PET-OMat-S (machine-learned potential) run on AlMgCa [P-62m, hexagonal] (remark: without LO-TO splitting) finished: maximum zone-center phonon frequency (no LO-TO splitting) = 252 1/cm
HSE06 run on CoTi₂ [I4/mmm, tetragonal], pressure: 8 GPa (remark: without LO-TO splitting) finished: maximum zone-center phonon frequency (no LO-TO splitting) = 365 1/cm
GFN1-xTB (tight binding) run on MoNb₃S₈ [R3m, rhombohedral] (remark: doubtful: it relaxed to a cell whose proportions differ from the given one's by over 8%; without LO-TO splitting) finished: maximum zone-center phonon frequency (no LO-TO splitting) = 363 1/cm
HSE06 run on Cs₂SeI₄ [I4/mmm, tetragonal], +2.4% biaxial strain parallel to (001), zero out-of-plane strain (remark: without LO-TO splitting) finished: maximum zone-center phonon frequency (no LO-TO splitting) = 136 1/cm
r2SCAN run on Ga₄BSb₅ [I-4m2, tetragonal] (remark: without LO-TO splitting) finished: maximum zone-center phonon frequency (no LO-TO splitting) = 495 1/cm
PBEsol run on Pb₃BaS₄ [Cmmm, orthorhombic], +1.6% [010] uniaxial strain, lateral dimensions fixed (remark: without LO-TO splitting) finished: maximum zone-center phonon frequency (no LO-TO splitting) = 245 1/cm
r2SCAN run on Zr2CN4 [P-3m1] (remark: without LO-TO splitting) finished: maximum zone-center phonon frequency (no LO-TO splitting) = 2107 1/cm
PBEsol run on ordered Hg₀.₈Zn₀.₂S₀.₈Te₀.₂ [Imm2, orthorhombic] (remark: without LO-TO splitting) finished: maximum zone-center phonon frequency (no LO-TO splitting) = 273 1/cm